formula & space group & system & method & largest Os–ligand distance in the first coordination shell [angstrom] & mean transverse normal strain [%] \\
\hline
triclinic Os₂Sb₂TeS & P-1, #2 & -2.4% strain applied along the [010] axis & r2SCAN & 2.895 & 0.546 \\